Simulation summary

| Compound | Case | Method | Remark | Result |
|---|---|---|---|---|
| amorphous In-Ga oxide (In:Ga = 1:5) | O atom (bonded to 1 In and 2 Ga at 1.84 to 2.24 Å), defect-free, quenched sample 8 | r2SCAN | such values missed their lab check; a learned potential made the glass | NQCC C_Q for ¹⁷O 5.53 MHz; electric-field-gradient (EFG) asymmetry η 0.15 |
| amorphous GaZnO_x (Ga/Zn = 1/2) | O atom (bonded to 3 Zn; to 1 Ga and 2 Zn without the defect; 2.56 Å from the defect) at an O vacancy (charge +2; the missing O was bonded to 1 Ga and 3 Zn; nearest metals Zn at 2.5 Å, Zn at 2.7 Å, Zn at 2.8 Å, Zn at 2.9 Å and Ga at 3.0 Å) | LAK on r2SCAN geometries | such values missed their lab check; a learned potential made the glass; includes a lasting rearrangement of the glass | NQCC C_Q for ¹⁷O 4.25 MHz |
| amorphous In-Ga oxide (In:Ga = 2:1) | O atom (bonded to 3 In and 1 Ga; 2.99 Å from the defect) at interstitial H (charge -1; as H on metal; nearest metals Ga at 1.6 Å, In at 2.3 Å, In at 2.9 Å, In at 3.5 Å and In at 3.6 Å) | LAK on r2SCAN geometries | such values missed their lab check; a learned potential made the glass; usually not the lowest form at this charge; includes a lasting rearrangement of the glass | NQCC C_Q for ¹⁷O -2.63 MHz |
| non-crystalline In–Ga–Zn oxide with [In]:[Ga]:[Zn] = 5:1:3 | O atom (bonded to 4 In; 3.45 Å from the defect) at an O vacancy with one H 2.4 Å away (charge -1; as H on metal; the missing O was bonded to 2 In, 1 Ga and 1 Zn; the metals nearest to the vacant site are In at 1.5 Å, In at 1.8 Å, Zn at 2.6 Å, Ga at 2.9 Å and Zn at 3.7 Å) | LAK on r2SCAN geometries | such values missed their lab check; a learned potential made the glass; it may ionize in a larger cell; metals trap two of the electrons, and in HSE06 such forms are almost never as stable as charge +1 | NQCC C_Q for ¹⁷O -1.04 MHz |
| amorphous GaZnO_x (Ga/Zn = 1/5) | O atom (bonded to 2 Ga and 2 Zn; 3.00 Å from the defect) at an O vacancy (charge 0; the missing O was bonded to 1 Ga and 2 Zn; nearest metals Zn at 1.6 Å, Zn at 1.6 Å, Ga at 1.6 Å, Zn at 3.2 Å and Zn at 3.4 Å) | LAK on r2SCAN geometries | such values missed their lab check; a learned potential made the glass; the sign means little, as η is near 1 | NQCC C_Q for ¹⁷O 3.00 MHz |
| amorphous In-Ga-Zn oxide (In:Ga:Zn = 5:1:6) | O atom (bonded to 4 In; 3.37 Å from the defect) at an O vacancy with one H 3.2 Å away (charge -1; as H on metal; the missing O was bonded to 1 In, 1 Ga and 1 Zn; the metals nearest to the vacant site are In at 1.7 Å, In at 2.0 Å, In at 2.3 Å, Zn at 2.3 Å and Zn at 3.7 Å) | LAK on r2SCAN geometries | such values missed their lab check; a learned potential made the glass; the structure isn't a minimum in HSE06; metals trap two of the electrons, and in HSE06 such forms are almost never as stable as charge +1 | NQCC C_Q for ¹⁷O 1.94 MHz |
| non-crystalline In–Ga–Zn oxide with [In]:[Ga]:[Zn] = 1:4:1 | O atom (bonded to 2 In and 2 Ga; to 1 In and 2 Ga without the defect; 3.11 Å from the defect) at interstitial H (charge -1; as H on metal; nearest metals Ga at 1.8 Å, In at 1.9 Å, Ga at 2.8 Å, Ga at 3.0 Å and Zn at 3.2 Å) | r2SCAN | such values missed their lab check; a learned potential made the glass; usually not the lowest form at this charge | NQCC C_Q for ¹⁷O 3.11 MHz; electric-field-gradient (EFG) asymmetry η 0.64 |
| amorphous In-Ga-Zn oxide (In:Ga:Zn = 2:1:3) | O atom (bonded to 4 Zn; 3.77 Å from the defect) at interstitial H (charge +1; as a hydroxyl; nearest metals Zn at 2.5 Å, Zn at 2.5 Å, Zn at 2.6 Å, In at 2.7 Å and In at 3.2 Å) | LAK on r2SCAN geometries | such values missed their lab check; a learned potential made the glass; includes a lasting rearrangement of the glass | NQCC C_Q for ¹⁷O 1.39 MHz |
| amorphous InZnO_x (In/Zn = 1/2) | O atom (bonded to 1 In and 3 Zn; 3.02 Å from the defect) at interstitial H (charge -1; as H on metal; nearest metals Zn at 1.6 Å, Zn at 1.7 Å, Zn at 3.2 Å, Zn at 3.2 Å and Zn at 3.2 Å) | LAK on r2SCAN geometries | such values missed their lab check; a learned potential made the glass; usually not the lowest form at this charge | NQCC C_Q for ¹⁷O -1.98 MHz |
| non-crystalline In–Ga–Zn oxide with [In]:[Ga]:[Zn] = 2:3:1 | O atom (bonded to 1 In, 1 Ga and 1 Zn; to 2 In, 1 Ga and 1 Zn without the defect; 1.90 Å from the defect) at an O vacancy (charge +2; the missing O was bonded to 2 In, 1 Ga and 1 Zn; nearest metals In at 2.0 Å, Zn at 2.0 Å, In at 2.4 Å, Ga at 2.6 Å and Ga at 3.6 Å) | LAK on r2SCAN geometries | such values missed their lab check; a learned potential made the glass | NQCC C_Q for ¹⁷O 3.78 MHz |
| amorphous InGaO_x (In/Ga = 3/1) | O atom (bonded to 2 In and 1 Ga; 3.16 Å from the defect) at interstitial H (charge -1; as H on metal; nearest metals Ga at 1.6 Å, In at 2.4 Å, In at 3.1 Å, In at 3.3 Å and Ga at 3.6 Å) | LAK on r2SCAN geometries | such values missed their lab check; a learned potential made the glass; usually not the lowest form at this charge; includes a lasting rearrangement of the glass | NQCC C_Q for ¹⁷O 5.45 MHz |
| InGaZnO4 quenched into the amorphous state at 270 K ps⁻¹ | O atom (bonded to 1 In, 1 Ga and 1 Zn; 3.08 Å from the defect) at interstitial H (charge +1; as a hydroxyl; nearest metals Zn at 2.3 Å, Zn at 2.5 Å, Ga at 2.7 Å, Ga at 3.0 Å and In at 3.0 Å) | r2SCAN | such values missed their lab check; a learned potential made the glass | NQCC C_Q for ¹⁷O 4.34 MHz; electric-field-gradient (EFG) asymmetry η 0.30 |
| amorphous In-Ga-Zn oxide (In:Ga:Zn = 3:1:1) | O atom (bonded to 3 In and 1 Zn at 1.92 to 2.34 Å), defect-free, quenched sample 5 | HSE06 on r2SCAN geometries | such values missed their lab check; a learned potential made the glass | NQCC C_Q for ¹⁷O 1.75 MHz |
| amorphous InGaO_x (In/Ga = 1/2) | O atom (bonded to 2 In and 2 Ga; 2.92 Å from the defect) at interstitial H (charge -1; as H on metal; nearest metals Ga at 1.6 Å, In at 2.5 Å, Ga at 2.7 Å, Ga at 2.8 Å and In at 3.5 Å) | LAK on r2SCAN geometries | such values missed their lab check; a learned potential made the glass; usually not the lowest form at this charge; includes a lasting rearrangement of the glass | NQCC C_Q for ¹⁷O 3.57 MHz |
| amorphous InZnO_x (In/Zn = 1/1) | O atom (bonded to 2 In and 2 Zn; 2.76 Å from the defect) at interstitial H (charge -1; as H on metal; nearest metals Zn at 1.7 Å, Zn at 1.8 Å, Zn at 2.8 Å, Zn at 3.1 Å and In at 3.5 Å) | r2SCAN | such values missed their lab check; a learned potential made the glass; usually not the lowest form at this charge | NQCC C_Q for ¹⁷O 1.28 MHz; electric-field-gradient (EFG) asymmetry η 0.60 |
| amorphous In-Zn oxide (In:Zn = 5:1) | O atom (bonded to 4 In; 2.92 Å from the defect) at an O vacancy (charge 0; the missing O was bonded to 3 In and 1 Zn; nearest metals In at 2.1 Å, Zn at 2.1 Å, In at 2.1 Å, In at 2.4 Å and In at 3.8 Å) | r2SCAN | such values missed their lab check; a learned potential made the glass; it may ionize in a larger cell | NQCC C_Q for ¹⁷O -2.15 MHz; electric-field-gradient (EFG) asymmetry η 0.62 |
| non-crystalline In–Ga–Zn oxide with [In]:[Ga]:[Zn] = 1:2:1 | O atom (bonded to 3 Ga; 3.17 Å from the defect) at an O vacancy (charge +2; the missing O was bonded to 2 Ga and 1 Zn; nearest metals Zn at 2.1 Å, Ga at 2.3 Å, Ga at 2.9 Å, Ga at 3.0 Å and Zn at 3.7 Å) | HSE06 on r2SCAN geometries | such values missed their lab check; a learned potential made the glass | NQCC C_Q for ¹⁷O 3.55 MHz |
| non-crystalline In–Ga–Zn oxide with [In]:[Ga]:[Zn] = 3:2:1 | O atom (bonded to 1 In, 1 Ga and 1 Zn; 3.20 Å from the defect) at an O vacancy (charge +2; the missing O was bonded to 1 Ga and 3 Zn; nearest metals Zn at 2.4 Å, Zn at 2.5 Å, Zn at 2.6 Å, Ga at 2.7 Å and In at 3.1 Å) | LAK on r2SCAN geometries | such values missed their lab check; a learned potential made the glass | NQCC C_Q for ¹⁷O 3.63 MHz |
| amorphous Ga-Zn oxide (Ga:Zn = 5:1) | O atom (bonded to 3 Ga at 1.86 to 1.91 Å) (the lower in coupling of 2 such), defect-free, quenched sample 3 | r2SCAN | such values missed their lab check; a learned potential made the glass | NQCC C_Q for ¹⁷O 5.72 MHz; electric-field-gradient (EFG) asymmetry η 0.13 |
| amorphous GaZnO_x (Ga/Zn = 2/1) | O atom (bonded to 2 Ga and 1 Zn; 2.77 Å from the defect) at an O vacancy (charge +2; the missing O was bonded to 2 Ga and 1 Zn; nearest metals Ga at 1.9 Å, Ga at 2.2 Å, Zn at 2.5 Å, Ga at 3.4 Å and Ga at 3.5 Å) | LAK on r2SCAN geometries | such values missed their lab check; a learned potential made the glass | NQCC C_Q for ¹⁷O 4.36 MHz |
| amorphous In-Ga oxide (In:Ga = 1:1) | O atom (bonded to 2 In and 1 Ga at 1.84 to 2.12 Å), defect-free, quenched sample 6 | HSE06 on r2SCAN geometries | such values missed their lab check; a learned potential made the glass | NQCC C_Q for ¹⁷O 5.55 MHz |
| non-crystalline In–Ga–Zn oxide with [In]:[Ga]:[Zn] = 1:1:2 | O atom (bonded to 4 Zn at 1.92 to 2.02 Å), sample 7, generated by quenching, no defect introduced | r2SCAN | such values missed their lab check; a learned potential made the glass | NQCC C_Q for ¹⁷O -2.11 MHz; electric-field-gradient (EFG) asymmetry η 0.74 |
| amorphous InZnO_x (In/Zn = 1/5) | O atom (bonded to 4 Zn; 2.93 Å from the defect) at an O vacancy with one H 2.3 Å away (charge -1; as H on metal; the missing O was bonded to 1 In and 4 Zn; the metals nearest to the vacant site are Zn at 1.5 Å, Zn at 1.7 Å, Zn at 2.0 Å, Zn at 2.4 Å and In at 2.4 Å) | r2SCAN | such values missed their lab check; a learned potential made the glass; it may ionize in a larger cell; metals trap two of the electrons, and in HSE06 such forms are almost never as stable as charge +1; the sign means little, as η is near 1 | NQCC C_Q for ¹⁷O -2.94 MHz; electric-field-gradient (EFG) asymmetry η 0.93 |
| non-crystalline In–Ga–Zn oxide with [In]:[Ga]:[Zn] = 2:1:2 | O atom (bonded to 1 In, 1 Ga and 2 Zn at 1.82 to 2.11 Å), sample 5, generated by quenching, no defect introduced | r2SCAN | such values missed their lab check; a learned potential made the glass | NQCC C_Q for ¹⁷O -2.88 MHz; electric-field-gradient (EFG) asymmetry η 0.32 |